Simulation summary

## clean (100) surface of TiN, Cl atom (bonded to In, and to Ti of the surface; one of 3 alike) of intact adsorbed InCl3, surface coverage 0.86 nm⁻²
RPBE ΔSCF on r²SCAN+rVV10 geometries results
remark: not checked against measurements; partly dissociated, with a bond stretched by over 18%
BE(Cl 2p3/2) + Φ(adsorbate-free surface) − BE(Cl 2p3/2, Cl bonded to In in InCl3 gas): -4.76 eV

## bare Cu(100) surface, Cl atom (bonded to B, and to Cu of the surface; one of 2 alike) of intact adsorbed BCl3, surface coverage 0.99 nm⁻²
PBEsol ΔSCF on r²SCAN+rVV10 geometries results
remark: not checked against measurements
BE(Cl 2p3/2) + Φ(adsorbate-free surface) − BE(Cl 2p3/2, Cl bonded to B in BCl3 gas): -2.97 eV

## AlN(0001), with three F for every four top Al atoms, Cl atom (bonded to Si, and to Al of the surface; Cl-Si 2.34 Å, Cl-surface Al 2.33 Å; one of 2 alike) of intact adsorbed SiCl4, coverage 1.00 per nm²
HSE06 ΔSCF on r²SCAN+rVV10 geometries results
remark: not checked against measurements; the slab has an unscreened polarization field; at best metastable, as a reacted form is lower; a bond of the surface opens
Cl 2p3/2 core-electron binding energy shift (ΔCEBE) relative to Cl bound to Si in an isolated SiCl4 molecule: -0.66 eV

## bare m-HfO2(001) surface, Cl atom (bonded to 2 Hf of the surface) of reacted TaCl5 (split into Cl4Ta (on Hf and O) and Cl (on Hf)), surface coverage 0.95 nm⁻²
PBEsol ΔSCF on r²SCAN+rVV10 geometries results
remark: not checked against measurements; the surface is metastable, as it has a lower form; other products may be lower
Cl 2p3/2 core-level shift vs. the mean of the 5 Cl atoms bonded to Ta in gas-phase TaCl5: -1.61 eV

## bare Pt(111), Cl atom (in Cl3Si; bonded to Si; one of 3 alike) of the adsorbed product of the step SiCl4 → SiCl3* + Cl*, coverage 0.94 per nm²
r²SCAN ΔSCF on r²SCAN+rVV10 geometries results
remark: not checked against measurements; the program warned about the relaxation's electronic state; the product may have lower forms
BE(Cl 2p3/2) + Φ(adsorbate-free surface) − BE(Cl 2p3/2, Cl bonded to Si in SiCl4 gas): -2.25 eV
Cl 2p3/2 BE shift, initial-state part (adsorbate-free surface WF added, reference: Cl bonded to Si in gas-phase SiCl4): 0.04 eV
Cl 2p3/2 BE shift due to final-state effects, referenced to Cl bound to Si in SiCl4 vapor (WF of the adsorbate-free surface added to the BE): -2.29 eV

## bare Co(0001) surface, Cl atom (bonded to Ta, and to 2 Co of the surface; one of 2 alike) of intact adsorbed TaCl5, surface coverage 1.19 nm⁻²
PBEsol ΔSCF on r²SCAN+rVV10 geometries results
remark: not checked against measurements
ΔE_B(Cl 2p3/2) + Φ(adsorbate-free surface), relative to the average over 5 Cl bonded to Ta in gaseous TaCl5: -1.93 eV

## bare β-Ga2O3(010), Cl atom (in BCl2; bonded to B, and to Ga of the surface) of reacted BCl3 (split into BCl2 (on Ga and O) and Cl (on Ga)), coverage 0.73 per nm²
HSE06 ΔSCF on r²SCAN+rVV10 geometries results
remark: not checked against measurements; the surface is metastable, as it has a lower form; other products may be lower
Cl 2p3/2 core-electron binding energy shift (ΔCEBE) relative to Cl bound to B in an isolated BCl3 molecule: -1.09 eV

## unpassivated germanium (100) in the p(2×2) tilted-dimer structure, Cl atom (bonded to Ti, and to Ge of the surface) of intact adsorbed TiCl4, surface coverage 0.78 nm⁻²
PBEsol ΔSCF on r²SCAN+rVV10 geometries results
remark: not checked against measurements
Cl 2p3/2 core-electron binding energy shift (ΔCEBE) relative to Cl bound to Ti in an isolated TiCl4 molecule: -2.26 eV

## gaseous trichloro(methyl)silane (SiMeCl3), Cl atom (bonded to Si; one of 3 alike), isolated molecule
all-electron r²SCAN ΔSCF on r²SCAN+rVV10 geometries results
Cl 2p3/2 core-electron binding energy shift (ΔCEBE) relative to Cl bound to H in an isolated HCl molecule: -1.09 eV

## bare monoclinic ZrO2(-111), Cl atom (bonded to Si, and to Zr of the surface; one of 2 alike) of intact adsorbed SiCl4, coverage 0.75 per nm²
HSE06 ΔSCF on r²SCAN+rVV10 geometries results
remark: not checked against measurements; at best metastable, as a reacted form is lower
Cl 2p3/2 core-electron binding energy shift (ΔCEBE) relative to Cl bound to Si in an isolated SiCl4 molecule: -2.43 eV

## bare non-crystalline Al2O3, Cl atom (bonded to Zr; 1.7 Å above the adsorbate-free surface's top heavy atom) of intact adsorbed ZrCl4, surface coverage 0.90 nm⁻²
HSE06 ΔSCF on r²SCAN+rVV10 geometries results
remark: not checked against measurements; one small patch, and a learned potential made the glass; at best metastable, as a reacted form is lower
Cl 2p3/2 core-electron binding energy shift (ΔCEBE) relative to Cl bound to Zr in an isolated ZrCl4 molecule: -1.31 eV

## Si(111) with OH chemisorbed on all top-layer Si atoms, one per atom, Cl atom (no bond to the surface; accepting 3 H bonds from O) of reacted ZrCl4 (split into Cl3Zr (on O) and Cl (with no bond to the surface)), surface coverage 0.87 nm⁻²
HSE06 ΔSCF on r²SCAN+rVV10 geometries results
remark: not checked against measurements; an idealized termination; other products may be lower
Cl 2p3/2 core-electron binding energy shift (ΔCEBE) relative to Cl bound to Zr in an isolated ZrCl4 molecule: -4.01 eV